the gas-phase reaction of IrCl3 with HN(CH3)2 to form Ir(N(CH3)2)Cl2 by proton transfer and HCl elimination was studied in transition-state theory with Eckart tunneling on PBE0-D3(BJ)//ωB97X-D3(BJ) (remark: the same calculation in ωB97M-V missed its lab check on rates; needs a change of spin, so may be far slower; overstated, as the saddle lies below the reactants; the pair may be trapped as a complex; strong spin-orbit coupling is left out), where its base-10 logarithm of the bimolecular rate constant in cm³ molecule⁻¹ s⁻¹ for the triplet path at 100 °C in the high-pressure limit equals -10.7, its base-10 logarithm of the bimolecular rate constant in cm³ molecule⁻¹ s⁻¹ for the triplet path at 200 °C in the high-pressure limit equals -11.4, its base-10 logarithm of the bimolecular rate constant in cm³ molecule⁻¹ s⁻¹ for the triplet path at 300 °C in the high-pressure limit equals -11.9 and its base-10 logarithm of the bimolecular rate constant in cm³ molecule⁻¹ s⁻¹ for the triplet path at 400 °C in the high-pressure limit equals -12.2.
Within transition-state theory with Eckart tunneling on r2SCAN-D4//ωB97X-D3(BJ), the gas-phase Ir(hfac)(CO)2 + HI oxidative addition yielding IrH(hfac)I(CO)2 (hfac: hexafluoroacetylacetonate) (remark: the same calculation in ωB97M-V missed its lab check on rates; may be far slower at low pressure) is found to have a log10 of the bimolecular rate constant in cm³/(molecule·s) at 100 °C (high-pressure limit) of -15.6, a log10 of the bimolecular rate constant in cm³/(molecule·s) at 200 °C (high-pressure limit) of -15.2, a log10 of the bimolecular rate constant in cm³/(molecule·s) at 300 °C (high-pressure limit) of -15.0 and a log10 of the bimolecular rate constant in cm³/(molecule·s) at 400 °C (high-pressure limit) of -14.8.
Within transition-state theory with Eckart tunneling on CCSD(T)//ωB97X-D3(BJ), the gas-phase protolysis Ga(C2H5)2(OH) + H2O → Ga(C2H5)(OH)2 + C2H6 (remark: the same calculation in ωB97M-V missed its lab check on rates; its basis overbinds saddles with such heavy atoms, so the barrier is probably too low) is found to have a log10 of the bimolecular rate constant in cm³/(molecule·s) at 100 °C (high-pressure limit) of -21.3, a log10 of the bimolecular rate constant in cm³/(molecule·s) at 200 °C (high-pressure limit) of -19.8, a log10 of the bimolecular rate constant in cm³/(molecule·s) at 300 °C (high-pressure limit) of -18.7 and a log10 of the bimolecular rate constant in cm³/(molecule·s) at 400 °C (high-pressure limit) of -17.9.
the gas-phase protolysis Si(CH3)(N(CH3)2)(NH2)2 + NH3 → Si(N(CH3)2)(NH2)3 + CH4 was studied in transition-state theory with Eckart tunneling on PBE0-D3(BJ)//ωB97X-D3(BJ) (remark: the same calculation in ωB97M-V missed its lab check on rates), where its log10 of the bimolecular rate constant in cm³/(molecule·s) at 100 °C (high-pressure limit) equals -38.6, its log10 of the bimolecular rate constant in cm³/(molecule·s) at 200 °C (high-pressure limit) equals -33.5, its log10 of the bimolecular rate constant in cm³/(molecule·s) at 300 °C (high-pressure limit) equals -30.1 and its log10 of the bimolecular rate constant in cm³/(molecule·s) at 400 °C (high-pressure limit) equals -27.7.
the gas-phase protolysis Ir(CH2CHCHCH2)Cp + HCOOH → Ir(CH2CHCHCH2)(HCOO) + CpH was studied in transition-state theory with Eckart tunneling on r2SCAN-D4//ωB97X-D3(BJ) (remark: the same calculation in ωB97M-V missed its lab check on rates), where its log10 of the bimolecular rate constant in cm³/(molecule·s) at 100 °C (high-pressure limit) equals -29.1, its log10 of the bimolecular rate constant in cm³/(molecule·s) at 200 °C (high-pressure limit) equals -26.0, its log10 of the bimolecular rate constant in cm³/(molecule·s) at 300 °C (high-pressure limit) equals -23.9 and its log10 of the bimolecular rate constant in cm³/(molecule·s) at 400 °C (high-pressure limit) equals -22.5.
the oxygen-transfer redox reaction IrCl(CO)3(g) + N2O(g) → IrOCl(CO)3(g) + N2(g) was studied in transition-state theory with Eckart tunneling on CCSD(T)//ωB97X-D3(BJ) (remark: the same calculation in ωB97M-V missed its lab check on rates; part of the path wasn't followed, so the barrier may be higher; a far lower saddle may exist; its basis overbinds saddles with such heavy atoms, so the barrier is probably too low), where its log10 of the bimolecular rate constant in cm³/(molecule·s) at 100 °C (high-pressure limit) equals -37.9, its log10 of the bimolecular rate constant in cm³/(molecule·s) at 200 °C (high-pressure limit) equals -32.6, its log10 of the bimolecular rate constant in cm³/(molecule·s) at 300 °C (high-pressure limit) equals -29.1 and its log10 of the bimolecular rate constant in cm³/(molecule·s) at 400 °C (high-pressure limit) equals -26.6.
Within transition-state theory with Eckart tunneling on r2SCAN-D4//ωB97X-D3(BJ), gas-phase ligand exchange between VCl4 and SiH2Cl2 to form VHCl3 and SiHCl3 (remark: not checked against measurements) is found to have a log10 of the bimolecular rate constant in cm³/(molecule·s) at 100 °C (high-pressure limit) of -27.4, a log10 of the bimolecular rate constant in cm³/(molecule·s) at 200 °C (high-pressure limit) of -24.7, a log10 of the bimolecular rate constant in cm³/(molecule·s) at 300 °C (high-pressure limit) of -22.9 and a log10 of the bimolecular rate constant in cm³/(molecule·s) at 400 °C (high-pressure limit) of -21.6.
the gas-phase ligand exchange Cu(iPr-amd) + SiH2Cl2 → CuH + SiHCl2N(C(CH3)(NCH(CH3)2))(CH(CH3)2) (iPr-amd: N,N'-diisopropylacetamidinate) was studied in transition-state theory with Eckart tunneling on r2SCAN-D4//ωB97X-D3(BJ) (remark: not checked against measurements; overstated, as the saddle lies below the reactants), where its log10 of the bimolecular rate constant in cm³/(molecule·s) at 100 °C (high-pressure limit) equals -11.2, its log10 of the bimolecular rate constant in cm³/(molecule·s) at 200 °C (high-pressure limit) equals -12.2, its log10 of the bimolecular rate constant in cm³/(molecule·s) at 300 °C (high-pressure limit) equals -12.9 and its log10 of the bimolecular rate constant in cm³/(molecule·s) at 400 °C (high-pressure limit) equals -13.3.